DFT results

| Crystal | System | Method | Remark | Mixing energy relative to isostructural ZrSnSe4 and ZrPtSe4 sheets [meV per atom] |
|---|---|---|---|---|
| Zr2SnPtSe8 | two-dimensional crystal | PBE | doubtful: it includes the strain energy of another functional's geometry | -1.249 |